DFT results

[PBEsol on r2SCAN geometries] VN (vanadium nitride) (P6̄m2), vacancy-mediated manganese diffusion, replacing vanadium, with a vanadium-site vacancy as its partner: m_Mn at the TS = 0 μ_B